Crystal; System; Theory; Remark; Result
amorphous In-Ga-Zn oxide (In:Ga:Zn = 5:1:6); Zn atom (bonded to 5 O at 1.99 to 2.10 Å), defect-free, quenched sample 3; r²SCAN; "such values missed their lab check; a learned potential made the glass"; "⁶⁷Zn NQCC (C_Q) 22.9 MHz; quadrupolar asymmetry 0.42"
a-InGaZnO (In:Ga:Zn = 4:2:3); "Zn atom (bonded to 4 O; 3.60 Å from the defect) at interstitial H (charge -1; as a hydroxyl; nearest metals Ga at 2.4 Å, Zn at 2.5 Å, Ga at 2.8 Å, Ga at 2.9 Å and In at 3.0 Å)"; r²SCAN; "such values missed their lab check; a learned potential made the glass; it may ionize in a larger cell; metals trap two of the electrons, and in HSE06 such forms are almost never as stable as charge +1; includes a lasting rearrangement of the glass"; "⁶⁷Zn NQCC (C_Q) -13.5 MHz; quadrupolar asymmetry 0.61"
glassy InGaZnO4; "Zn atom (bonded to 4 O; to 5 O without the defect; 2.14 Å from the defect) at an O vacancy (charge +2; the missing O was bonded to 1 In, 1 Ga and 1 Zn; nearest metals Ga at 2.1 Å, Zn at 2.1 Å, In at 2.5 Å, Ga at 3.0 Å and Zn at 3.4 Å)"; LAK on r2SCAN geometries; "such values missed their lab check; a learned potential made the glass"; ⁶⁷Zn NQCC (C_Q) -23.8 MHz
a-InGaZnO (In:Ga:Zn = 1:2:1); Zn atom (bonded to 4 O at 1.98 to 2.03 Å), undefected host, quenched structure no. 3; r2SCAN with semicore states; "such values missed their lab check; a learned potential made the glass"; ⁶⁷Zn NQCC (C_Q) 27.4 MHz
a-InGaZnO (In:Ga:Zn = 1:1:4); "Zn atom (bonded to 4 O; 2.74 Å from the defect) at interstitial H (charge -1; as a hydroxyl; nearest metals Ga at 2.5 Å, Zn at 2.6 Å, Zn at 2.6 Å, In at 2.6 Å and Zn at 2.7 Å)"; HSE06 on r2SCAN geometries; "such values missed their lab check; a learned potential made the glass; it may ionize in a larger cell; metals trap two of the electrons, and in HSE06 such forms are almost never as stable as charge +1"; ⁶⁷Zn NQCC (C_Q) -15.2 MHz
Ga-Zn-O in the amorphous phase (Ga:Zn at. ratio 1:5); "Zn atom (bonded to 4 O; 3.49 Å from the defect) at an O vacancy holding one H (charge +1; as H on metal; the missing O was bonded to 2 Ga and 1 Zn; nearest metals Ga at 1.7 Å, Zn at 1.8 Å, Ga at 3.0 Å, Zn at 3.5 Å and Zn at 3.5 Å)"; LAK on r2SCAN geometries; "such values missed their lab check; a learned potential made the glass; includes a lasting rearrangement of the glass"; ⁶⁷Zn NQCC (C_Q) -27.5 MHz
a-InGaZnO (In:Ga:Zn = 2:1:1); "Zn atom (bonded to 4 O; 3.86 Å from the defect) at interstitial H (charge -1; as H on metal; nearest metals Zn at 1.7 Å, Zn at 1.8 Å, In at 2.1 Å, In at 3.1 Å and In at 3.3 Å)"; HSE06 on r2SCAN geometries; "such values missed their lab check; a learned potential made the glass; usually not the lowest form at this charge"; ⁶⁷Zn NQCC (C_Q) 31.0 MHz
In-Zn-O in the amorphous phase (In:Zn at. ratio 1:1); "Zn atom (bonded to 5 O; to 4 O without the defect; 3.12 Å from the defect) at an O vacancy holding one H (charge -1; as H on metal; the missing O was bonded to 3 In and 1 Zn; nearest metals In at 1.7 Å, In at 2.3 Å, In at 2.5 Å, In at 2.5 Å and Zn at 3.5 Å)"; r²SCAN; "such values missed their lab check; a learned potential made the glass; it may ionize in a larger cell; metals trap two of the electrons, and in HSE06 such forms are almost never as stable as charge +1"; "⁶⁷Zn NQCC (C_Q) -18.5 MHz; quadrupolar asymmetry 0.55"
a-InGaZnO (In:Ga:Zn = 3:1:2); "Zn atom (bonded to 4 O; 3.66 Å from the defect) at an O vacancy (charge +2; the missing O was bonded to 3 In and 1 Zn; nearest metals Zn at 1.9 Å, In at 1.9 Å, In at 2.6 Å, In at 2.9 Å and In at 3.0 Å)"; HSE06 on r2SCAN geometries; "such values missed their lab check; a learned potential made the glass"; ⁶⁷Zn NQCC (C_Q) -27.3 MHz
In-Zn-O in the amorphous phase (In:Zn at. ratio 1:3); "Zn atom (bonded to 5 O; 3.78 Å from the defect) at an O vacancy holding one H (charge -1; as H on metal; the missing O was bonded to 2 In and 2 Zn; nearest metals Zn at 1.8 Å, In at 2.0 Å, In at 2.3 Å, Zn at 2.4 Å and Zn at 3.3 Å)"; r²SCAN; "such values missed their lab check; a learned potential made the glass; it may ionize in a larger cell; metals trap two of the electrons, and in HSE06 such forms are almost never as stable as charge +1"; "⁶⁷Zn NQCC (C_Q) -19.7 MHz; quadrupolar asymmetry 0.55"
In-Zn-O in the amorphous phase (In:Zn at. ratio 2:1); Zn atom (bonded to 5 O at 1.92 to 2.11 Å), undefected host, quenched structure no. 1; r2SCAN with semicore states; "such values missed their lab check; a learned potential made the glass"; ⁶⁷Zn NQCC (C_Q) -5.3 MHz
a-InGaZnO (In:Ga:Zn = 2:2:1); Zn atom (bonded to 5 O at 1.99 to 2.43 Å), undefected host, quenched structure no. 6; HSE06 on r2SCAN geometries; "such values missed their lab check; a learned potential made the glass"; ⁶⁷Zn NQCC (C_Q) -22.5 MHz
a-InGaZnO (In:Ga:Zn = 1:3:6); "Zn atom (bonded to 4 O; 3.68 Å from the defect) (the higher in coupling of 2 such) at an O vacancy holding one H (charge -1; as H on metal; the missing O was bonded to 1 Ga and 3 Zn; nearest metals Zn at 1.4 Å, Zn at 1.4 Å, Zn at 1.6 Å, Zn at 3.4 Å and Zn at 3.4 Å)"; LAK on r2SCAN geometries; "such values missed their lab check; a learned potential made the glass; metals trap two of the electrons, and in HSE06 such forms are almost never as stable as charge +1"; ⁶⁷Zn NQCC (C_Q) 33.7 MHz
In-Zn-O in the amorphous phase (In:Zn at. ratio 1:2); Zn atom (bonded to 4 O at 1.94 to 2.04 Å), undefected host, quenched structure no. 1; r2SCAN with semicore states; "such values missed their lab check; a learned potential made the glass"; ⁶⁷Zn NQCC (C_Q) 30.6 MHz
a-InGaZnO (In:Ga:Zn = 4:1:1); "Zn atom (bonded to 5 O; to 4 O without the defect; 2.74 Å from the defect) at interstitial H (charge -1; as a hydroxyl; nearest metals Zn at 2.3 Å, Ga at 2.5 Å, In at 2.5 Å, Zn at 2.7 Å and Ga at 2.8 Å)"; HSE06 on r2SCAN geometries; "such values missed their lab check; a learned potential made the glass; it may ionize in a larger cell; metals trap two of the electrons, and in HSE06 such forms are almost never as stable as charge +1"; ⁶⁷Zn NQCC (C_Q) -25.6 MHz
a-InGaZnO (In:Ga:Zn = 1:1:2); "Zn atom (bonded to 4 O; 2.51 Å from the defect) at interstitial H (charge +1; as a hydroxyl; nearest metals Ga at 2.4 Å, Zn at 2.5 Å, Ga at 3.2 Å, In at 3.3 Å and In at 3.6 Å)"; HSE06 on r2SCAN geometries; "such values missed their lab check; a learned potential made the glass"; ⁶⁷Zn NQCC (C_Q) -16.6 MHz
amorphous Ga-Zn oxide (Ga:Zn = 1:2); "Zn atom (bonded to 4 O; 3.35 Å from the defect) at interstitial H (charge -1; as H on metal; nearest metals Zn at 1.6 Å, Zn at 1.8 Å, Zn at 2.8 Å, Zn at 3.2 Å and Ga at 3.3 Å)"; LAK on r2SCAN geometries; "such values missed their lab check; a learned potential made the glass; usually not the lowest form at this charge; includes a lasting rearrangement of the glass"; ⁶⁷Zn NQCC (C_Q) -19.8 MHz
a-InGaZnO (In:Ga:Zn = 1:3:2); Zn atom (bonded to 5 O at 1.88 to 2.29 Å), undefected host, quenched structure no. 2; r2SCAN with semicore states; "such values missed their lab check; a learned potential made the glass"; ⁶⁷Zn NQCC (C_Q) -26.4 MHz
amorphous In-Ga-Zn oxide (In:Ga:Zn = 2:1:3); "Zn atom (bonded to 4 O; 3.52 Å from the defect) at an O vacancy (charge +2; the missing O was bonded to 1 In, 1 Ga and 2 Zn; nearest metals Zn at 2.1 Å, Zn at 2.2 Å, In at 2.4 Å, Ga at 2.5 Å and In at 3.0 Å)"; HSE06 on r2SCAN geometries; "such values missed their lab check; a learned potential made the glass"; ⁶⁷Zn NQCC (C_Q) -5.2 MHz
amorphous In-Ga-Zn oxide (In:Ga:Zn = 2:1:2); "Zn atom (bonded to 4 O; 3.85 Å from the defect) at an O vacancy (charge +2; the missing O was bonded to 3 In and 1 Zn; nearest metals In at 2.1 Å, Zn at 2.1 Å, In at 2.3 Å, In at 2.7 Å and In at 3.3 Å)"; HSE06 on r2SCAN geometries; "such values missed their lab check; a learned potential made the glass"; ⁶⁷Zn NQCC (C_Q) 18.6 MHz
amorphous Ga-Zn oxide (Ga:Zn = 2:1); "Zn atom (bonded to 4 O; 3.34 Å from the defect) at an O vacancy holding one H (charge +1; as H on metal; the missing O was bonded to 3 Ga; nearest metals Ga at 1.9 Å, Ga at 2.4 Å, Ga at 2.6 Å, Ga at 3.0 Å and Zn at 3.3 Å)"; HSE06 on r2SCAN geometries; "such values missed their lab check; a learned potential made the glass; includes a lasting rearrangement of the glass"; ⁶⁷Zn NQCC (C_Q) -24.3 MHz